DFT results

formula	symmetry	case	functional	density of states within about 0.2 eV of the Fermi energy [states/eV per atom]
Hf2TiC3	P-3m1	(10-10) surface, 11.1 Å film	DFT (PBEsol)	0.468
tetragonal ordered Zr0.2Ti0.8N	#87	(001)-oriented surface, d_slab = 8.6 Å	DFT (r2SCAN)	0.452